Simulation summary

crystal & space group & case & method & remark & result \\
\hline
nickel disilicide (NiSi2) & Fm-3m & one extra Al atom, kick-out configuration on an Si site & DFT-PBEsol & not checked against measurements; a lower pair with a displaced host atom isn't counted; the real crystal may never be dilute in its defects & formation energy relative to that of Al's most stable site (extreme Ni-rich limit, where a native defect costs no energy) 4.04 eV; formation energy relative to that of Al's most stable site (extreme Si-rich limit, where a native defect costs no energy) 3.33 eV; formation energy relative to that of Al's most stable site (chemical potentials midway between their two extremes) 3.68 eV \\
AlH(CH3)2_ad on the CoAl(110) facet terminated by both Al and Co and already bearing CH2CHCH2 at a surface density of 3.3 nm⁻² & - & slab cell with a surface area of 0.91 nm² & rev-vdW-DF2 & - & net Bader charge on the adsorbate 0.14 e; work function change on adsorption 0.32 eV; highest harmonic wavenumber of the adsorbate 3063 cm-1 \\
polar orthorhombic hafnia & Pca2_1 & C atom occupying an O lattice site paired with a N atom occupying an O lattice site, charge +3, at a 3-fold site of O, C1 symmetry, atom: the defect's N, with 1 C and 3 Hf as neighbours & DFT-r2SCAN & the structure may be metastable in r2SCAN & single-atom (Einstein) wavenumber (stiffest axis, with all other atoms held) 1086 cm-1; single-atom (Einstein) wavenumber (middle axis, with all other atoms held) 699 cm-1; single-atom (Einstein) wavenumber (softest axis, with all other atoms held) 343 cm-1 \\
beta-Si3N4 & P63/m & vacancy of N next to interstitial H, on the N site with 3 Si neighbours at a mean 1.73 Å, net spin 1 μB at charge +1 and 0 μB at charge 0, in a metastable form at charge 0 & DFT-HSE06 & one charge is never the lowest (negative U); from an extrapolated curve; such barriers missed their lab check, and real ones can be far lower & classical capture barrier from the configuration-coordinate curves (electron capture at charge +1) 1.37 eV \\
ScF3(100) at its fivefold site & - & reaction Sc* + 3 F* + 2 CF3COOH(g) → Sc vacancy + ScF(CF3COO)2(g) + 2 HF(g) at a top Sc atom (originally bonded to 5 F), 1.62 nm² cell & r2SCAN+rVV10 & this method missed its lab check on which materials etch; includes a rearrangement of the surface; the vacancy's form may be peculiar to r2SCAN+rVV10 & overall reaction energy per atom removed 4.94 eV \\
MgZn3Se4 & P-43m & Sb atom occupying a Mg lattice site, alloy with ordered site occupancies & DFT-HSE06 & the host's gap may be too narrow & transition level above valence band (+2/+1) 0.60 eV; transition level below conduction band (+2/+1) 2.04 eV; transition level above valence band (+1/0) 2.07 eV; transition level below conduction band (+1/0) 0.57 eV \\
4H-silicon carbide & - & Mg atom occupying a Si lattice site paired with a Sc atom occupying a Si lattice site, 4H polytype, charge -1, spin 1, on the hexagonal site of Si and the quasi-cubic site of Si, about C1 symmetry, nucleus: Si with 4 C at 1.85 to 1.89 Å, 3.44 Å from the atom with the most spin & DD-PBE0 on HSE06 geometries & the ground state is unsure & net spin on the atom (in its Voronoi cell) 0.004 electrons \\
non-crystalline In–Ga–Zn oxide with [In]:[Ga]:[Zn] = 4:1:1 & - & O atom (neighbours Zn at 1.97 Å (which has 5 O), Ga at 1.97 Å (4 O), In at 2.19 Å (3 O), In at 2.22 Å (6 O); 3.6 Å from the defect) at an O vacancy (charge 0; the missing O was bonded to 3 In; nearest metals In at 1.5 Å, In at 2.3 Å, In at 2.8 Å, In at 3.8 Å and In at 3.9 Å) & r2SCAN with half a core hole & such values missed their lab check; a learned potential made the glass; includes a lasting rearrangement of the glass & shift of the onset of the O K-edge absorption (relative to the same atom without the defect) 0.43 eV; shift of the centroid of the O K-edge absorption (relative to the same atom without the defect) 0.10 eV \\